Calculated properties

Formula & Space group & System & Method & Remark & Result \\
\hline
MgCo₂B₂ & I4/mmm & - & r2SCAN+rVV10 & - & ΔE_f -0.24 eV/atom \\
V₄Si₃Ge & R3 & - & HSE06 hybrid DFT & - & mean atomic volume 13.2 Å3/atom \\
GaAl₂As₂Sb & Cm & - & PET-OMat-S (machine-learned potential) & - & bulk elastic modulus 58 GPa \\
WTi3N4 & Pmm2 & - & DFT (PBEsol) & - & net magnetic moment μ 0.17 μB per atom \\
RbLiCd₃O₄ & Cm & uniaxially strained by +1% along [010], zero transverse strain & r2SCAN meta-GGA & - & strain energy per atom 0.544 meV atom⁻¹; stress along the uniaxial loading direction (positive for tension) 1.107 GPa \\
YCuZnAl₂ & I4mm & - & PET-MAD-S 1.6 (machine-learned potential) & without LO-TO splitting & top zone-centre optical mode 321 cm^-1 \\
Cd₅SSe₃Te & I4mm & - & PET-OMAD-S (machine-learned potential) & without LO-TO splitting & top zone-centre optical mode 236 cm^-1 \\
Hf₂NbRh₆Zn₃ & Immm & uniaxially strained by -2.25% along [010], zero transverse strain & r2SCAN meta-GGA & without LO-TO splitting & top zone-centre optical mode 235 cm^-1 \\